1. amorphous indium gallium zinc oxide with an atomic ratio of In:Ga:Zn = 5:1:3, O atom (bonded to 1 In, 1 Ga and 1 Zn; 3.51 Å from the defect) at an O vacancy (charge 0; the missing O was bonded to 4 In; nearest metals In at 1.8 Å, In at 2.2 Å, In at 2.3 Å, In at 2.5 Å and In at 3.7 Å): DFT (r2SCAN) (remark: not checked against measurements; a learned potential made the glass; with the core hole its sign may differ) initial-state oxygen 1s core-electron binding energy minus its mean value in the film without defects 0.08 eV, O 1s binding energy shift in the initial-state approximation, relative to the same atom without the defect 0.15 eV
2. dissociative electron attachment to gas-phase P(SH)3 forming SH⁻ and P(SH)2: B2GP-PLYP-D3(BJ)//ωB97X-D3(BJ) (remark: not checked against measurements) thermochemical threshold at 0 K 0.35 eV